We ran r2SCAN+D4 on Ta2BSe2 in R-3m and found that its current spin polarization P (majority minus minority) is 0.0 %, its square root of the Fermi-surface average of v_F² is 3.98 10⁵ m/s, its lowest Drude plasma frequency in any crystal direction is 2.88 eV, its largest principal plasma frequency is 4.01 eV, its resistivity × mean free path (ρλ) is 19.3 10⁻¹⁶ Ω m² and its best-axis ρλ product is 13.6 10⁻¹⁶ Ω m².
We ran DFT (r2SCAN) on Mo$_{6}$AgSe$_{2}$S$_{6}$ in R-3 and found that its current spin polarization P (majority minus minority) is 0.0 %, its lowest Drude plasma frequency in any crystal direction is 1.62 eV, its largest principal plasma frequency is 1.95 eV, its resistivity × mean free path (ρλ) is 35.9 10⁻¹⁶ Ω m², its best-axis ρλ product is 30.5 10⁻¹⁶ Ω m² and its resistivity × electron MFP, worst axis is 39.4 10⁻¹⁶ Ω m².